Simulation summary

We ran vdW-DF3-opt1 on Zn2HgBiI3 in No. 6 (remark: doubtful: it includes the strain energy of another functional's geometry) and found that its enthalpy of mixing ΔH_mix from the Pm end members Hg3BiI3 and Zn3BiI3 is 1.816 meV atom⁻¹.